DFT results

Y2ScAlN4 in Pmmm was studied in r2SCAN+SOC (remark: doubtful), where its electron effective mass equals 0.28 electron masses. Within PBEsol, rhombohedral SnIn<sub>2</sub>CaO<sub>6</sub> in No. 146 is found to have an electron effective mass of 0.24 electron masses. Within r²SCAN, trigonal Cd<sub>2</sub>Pb<sub>4</sub>Se<sub>5</sub>Te in No. 164 is found to have an electron effective mass of 0.17 electron masses. Within PBEsol, KLiB2O4 in I-4 is found to have an electron effective mass of 0.67 electron masses. tetragonal Li<sub>2</sub>KRbSe<sub>2</sub> in No. 99 was studied in r²SCAN, where its electron effective mass equals 0.29 electron masses. Within LDA, rhombohedral Ca<sub>2</sub>BN<sub>2</sub>Cl in No. 166 is found to have an electron effective mass of 0.44 electron masses. Al4GaN5 in Immm was studied in PBEsol, where its electron effective mass equals 0.52 electron masses. Within LDA, ScBa2TaO6 in Amm2 (remark: doubtful) is found to have an electron effective mass of 0.43 electron masses. rhombohedral ordered AlAs<sub>0.2</sub>Sb<sub>0.8</sub> in No. 160 was studied in PBEsol, where its electron effective mass equals 0.11 electron masses. Within PBEsol, trigonal Sn<sub>2</sub>CaSe<sub>3</sub> in No. 164 is found to have an electron effective mass of 0.15 electron masses. Within PBEsol, orthorhombic barium triselenide in No. 41 is found to have an electron effective mass of 0.45 electron masses. Within r2SCAN+rVV10, monoclinic Nb<sub>2</sub>Cd<sub>2</sub>S<sub>7</sub> in No. 12 is found to have an electron effective mass of 0.39 electron masses. monoclinic AlGaK<sub>2</sub>O<sub>4</sub> in No. 10 was studied in r2SCAN+rVV10, where its electron effective mass equals 0.38 electron masses. Within r²SCAN, tetragonal OsKCsO<sub>4</sub> in No. 82 is found to have an electron effective mass of 3.61 electron masses. Within PBEsol, FrNa2I2Br in Cm is found to have an electron effective mass of 0.30 electron masses. Within PBEsol, tetragonal In<sub>3</sub>P<sub>2</sub>As in No. 115 (remark: doubtful: the gap is so narrow that the bands may be inverted) is found to have an electron effective mass of 0.02 electron masses. Mg2Be3S4Se in Imm2 was studied in r²SCAN, where its electron effective mass equals 0.43 electron masses. Ga3AlP2Sb2 in Cmm2 was studied in AK13, where its electron effective mass equals 0.23 electron masses. rhombohedral HfSc<sub>2</sub>MgO<sub>6</sub> in No. 146 was studied in BLYP, where its electron effective mass equals 2.97 electron masses. Within HSEsol, In2Al4Sb3As3 in P3m1 is found to have an electron effective mass of 0.12 electron masses. tetragonal Ti<sub>2</sub>BiLiO<sub>6</sub> in No. 99 was studied in PBEsol (remark: doubtful), where its electron effective mass equals 0.96 electron masses. Ca4GeSe5 in I4 was studied in HSE06 (remark: doubtful), where its electron effective mass equals 0.42 electron masses. Within PBEsol, orthorhombic ordered In<sub>0.2</sub>Al<sub>0.8</sub>N in No. 44 is found to have an electron effective mass of 0.28 electron masses. orthorhombic HfCdNa<sub>2</sub>Se<sub>2</sub>Te<sub>2</sub> in No. 42 was studied in AM05 (remark: doubtful), where its electron effective mass equals 0.46 electron masses.